First-principles data

tetragonal TaMoWAl [I4/mmm, No. 139] by MACE-MPA-0 (machine-learned potential) => volume 16.2 Å³ per atom
orthorhombic LiLa₂O₃H [Immm, No. 71], (010)-oriented surface, 7.5-Å-thick slab by r²SCAN => surface energy 1.00 J/m²
cubic titanium orthosilicate [F-43m, No. 216], neutral vacancy on the silicon sublattice (V_{Si}), 24-atom supercell, referenced to the pure elements by MACE-MPA-0 (machine-learned potential) => formation energy 15.85 eV
monoclinic ZrSn₃S₄Se₄ [C2/m, No. 12] by PBEsol => density of states within about 0.4 eV of the Fermi level 0.206 states/eV per atom, shear modulus (Hill average) 21.18 GPa, Young's modulus (Hill average) 53.11 GPa, Poisson's ratio (Hill average) 0.254
rock-salt ScN [Fm-3m], Ca substituting for Sc, 1 in 27 by r²SCAN => lattice constant a 4.512 Å, mean distance from the doped site to its 6 nearest neighbours 2.356 Å, change in volume per atom 0.943 %
trigonal Mg₃Cu₂Zn₂P₄ [P-3m1, No. 164], neutral vacancy on the zinc sublattice (V_{Zn}), 33-atom supercell, referenced to the pure elements by HSE06 (remark: doubtful: it includes the strain energy of another functional's geometry) => formation energy 1.18 eV
trigonal CsLiTeBr₆ [P312, No. 149] by SevenNet-l3i5+D3(BJ) (machine-learned potential) => formation energy -1.19 eV per atom
orthorhombic Co₅CuAl₆ [Cmmm, No. 65], (010)-oriented surface, 6.1-Å-thick slab by SevenNet-l3i5 (machine-learned potential) => surface energy 1.74 J/m²
MgSc2B6 [P6/mmm], (10-10) surface, 4.7 Å film by r²SCAN => mean distance to the nearest neighbour 1.939 Å, distance between the film's outermost nuclei 3.289 Å, shortest distance between two atoms 1.617 Å
Hf2ZrN [Cmmm], O substituting for N, 1 in 9 by r²SCAN+SOC => density of states within about 0.4 eV of the Fermi level 0.476 states/eV per atom
orthorhombic MgZr₃N [Cmcm, No. 63] by OFR2 => density of states within about 0.4 eV of the Fermi level 0.655 states/eV per atom
orthorhombic HfPdAu₂ [Pmmn, No. 59], (001)-oriented surface, 5.0-Å-thick slab by HSE06 => computed band gap 0.00 eV